DFT results

With r2SCAN, we obtain for an O atom (bonded to 4 In at 2.11 to 2.32 Å) in amorphous In-Ga-Zn oxide (In:Ga:Zn = 4:1:1) (defect-free, quenched sample 1) (remark: such values missed their lab check; a learned potential made the glass) a ¹⁷O quadrupolar coupling constant C_Q of 2.61 MHz and an EFG asymmetry parameter η of 0.73.

Calculations on an O atom (bonded to 2 In and 2 Zn; 3.11 Å from the defect) at interstitial H (charge -1; as a hydroxyl; nearest metals In at 2.5 Å, In at 2.7 Å, Zn at 2.7 Å, In at 2.7 Å and In at 2.9 Å) in amorphous InGaZnO4 of low density (5.53 g/cm³) with r2SCAN (remark: such values missed their lab check; a learned potential made the glass; metals trap two of the electrons, and in HSE06 such forms are almost never as stable as charge +1; includes a lasting rearrangement of the glass; the sign means little, as η is near 1) yield a ¹⁷O quadrupolar coupling constant C_Q of 2.31 MHz and an EFG asymmetry parameter η of 0.95.

With LAK on r²SCAN geometries, we obtain for an O atom (bonded to 2 In and 2 Ga; to 2 In and 1 Ga without the defect; 3.44 Å from the defect) at an O vacancy holding one H (charge -1; as H on metal; the missing O was bonded to 2 In and 1 Zn; nearest metals Ga at 1.1 Å, Zn at 1.8 Å, Zn at 2.0 Å, In at 3.3 Å and Zn at 3.4 Å) in amorphous phase of In-Ga-Zn-O with 3:1:1 cation stoichiometry (remark: such values missed their lab check; a learned potential made the glass; it may ionize in a larger cell; metals trap two of the electrons, and in HSE06 such forms are almost never as stable as charge +1) a ¹⁷O quadrupolar coupling constant C_Q of 2.29 MHz.

Calculations on an O atom (bonded to 3 In at 2.04 to 2.09 Å) in amorphous In2O3 (defect-free, quenched sample 2) with LAK on r²SCAN geometries (remark: such values missed their lab check; a learned potential made the glass) yield a ¹⁷O quadrupolar coupling constant C_Q of 4.83 MHz.

Calculations on an O atom (bonded to 2 In and 2 Zn at 2.07 to 2.17 Å) in amorphous In-Zn oxide (In:Zn = 1:2) (defect-free, quenched sample 1) with r²SCAN with semicore states (remark: such values missed their lab check; a learned potential made the glass) yield a ¹⁷O quadrupolar coupling constant C_Q of 1.78 MHz.

With HSE06 on r²SCAN geometries, we obtain for an O atom (bonded to 1 Ga and 3 Zn; 2.81 Å from the defect) at interstitial H (charge -1; as H on metal; nearest metals Ga at 1.5 Å, Ga at 2.3 Å, Zn at 2.5 Å, Zn at 3.0 Å and Ga at 3.1 Å) in amorphous In-Ga-Zn oxide (In:Ga:Zn = 1:1:4) (remark: such values missed their lab check; a learned potential made the glass; usually not the lowest form at this charge) a ¹⁷O quadrupolar coupling constant C_Q of -2.40 MHz.

With r²SCAN with semicore states, we obtain for an O atom (bonded to 2 In and 1 Ga at 1.81 to 2.09 Å) in amorphous In-Ga-Zn oxide (In:Ga:Zn = 2:2:1) (defect-free, quenched sample 2) (remark: such values missed their lab check; a learned potential made the glass) a ¹⁷O quadrupolar coupling constant C_Q of 5.23 MHz.

With LAK on r²SCAN geometries, we obtain for an O atom (bonded to 1 In, 1 Ga and 2 Zn at 1.83 to 2.52 Å) in amorphous phase of In-Ga-Zn-O with 3:1:2 cation stoichiometry (pristine, quenched model 4) (remark: such values missed their lab check; a learned potential made the glass) a ¹⁷O quadrupolar coupling constant C_Q of 2.49 MHz.

Calculations on an O atom (bonded to 2 In, 1 Ga and 1 Zn at 1.89 to 2.30 Å) in amorphous In-Ga-Zn oxide (In:Ga:Zn = 1:3:2) (defect-free, quenched sample 4) with HSE06 on r²SCAN geometries (remark: such values missed their lab check; a learned potential made the glass; the sign means little, as η is near 1) yield a ¹⁷O quadrupolar coupling constant C_Q of -2.46 MHz.

With LAK on r²SCAN geometries, we obtain for an O atom (bonded to 3 Ga; 2.51 Å from the defect) at an O vacancy holding two H (charge 0; as two H on metals; the missing O was bonded to 3 Ga; nearest metals Ga at 1.6 Å, Ga at 1.8 Å, Ga at 2.7 Å, Ga at 2.8 Å and Ga at 3.4 Å) in a-Ga2O3 (remark: such values missed their lab check; a learned potential made the glass) a ¹⁷O quadrupolar coupling constant C_Q of 4.33 MHz.

With LAK on r²SCAN geometries, we obtain for an O atom (bonded to 4 In; 3.48 Å from the defect) at interstitial H (charge -1; as H on metal; nearest metals Zn at 1.7 Å, In at 1.8 Å, In at 3.1 Å, Zn at 3.1 Å and In at 3.3 Å) in amorphous In-Zn-O with In:Zn = 1:1 (remark: such values missed their lab check; a learned potential made the glass; usually not the lowest form at this charge; includes a lasting rearrangement of the glass) a ¹⁷O quadrupolar coupling constant C_Q of -0.93 MHz.

Calculations on an O atom (bonded to 3 Ga at 1.84 to 1.96 Å) in amorphous Ga-Zn-O with Ga:Zn = 1:1 (pristine, quenched model 2) with HSE06 on r²SCAN geometries (remark: such values missed their lab check; a learned potential made the glass) yield a ¹⁷O quadrupolar coupling constant C_Q of 4.00 MHz.

Calculations on an O atom (bonded to 3 Ga at 1.85 to 2.06 Å) in amorphous In-Ga-O with In:Ga = 1:5 (pristine, quenched model 2) with LAK on r²SCAN geometries (remark: such values missed their lab check; a learned potential made the glass) yield a ¹⁷O quadrupolar coupling constant C_Q of 3.05 MHz.

With r²SCAN with semicore states, we obtain for an O atom (bonded to 2 In and 2 Ga at 1.95 to 2.29 Å) in amorphous In-Ga-Zn oxide (In:Ga:Zn = 1:4:1) (defect-free, quenched sample 2) (remark: such values missed their lab check; a learned potential made the glass) a ¹⁷O quadrupolar coupling constant C_Q of -2.53 MHz.

With LAK on r²SCAN geometries, we obtain for an O atom (bonded to 1 In and 3 Zn; 3.78 Å from the defect) at an O vacancy (charge +2; the missing O was bonded to 1 Ga and 2 Zn; nearest metals Zn at 1.9 Å, Zn at 2.1 Å, Ga at 2.6 Å, Ga at 3.1 Å and Zn at 3.2 Å) in amorphous phase of In-Ga-Zn-O with 1:1:2 cation stoichiometry (remark: such values missed their lab check; a learned potential made the glass) a ¹⁷O quadrupolar coupling constant C_Q of -3.22 MHz.

With HSE06 on r²SCAN geometries, we obtain for an O atom (bonded to 1 In, 1 Ga and 2 Zn at 1.90 to 2.12 Å) in amorphous phase of In-Ga-Zn-O with 2:1:3 cation stoichiometry (pristine, quenched model 2) (remark: such values missed their lab check; a learned potential made the glass) a ¹⁷O quadrupolar coupling constant C_Q of -3.40 MHz.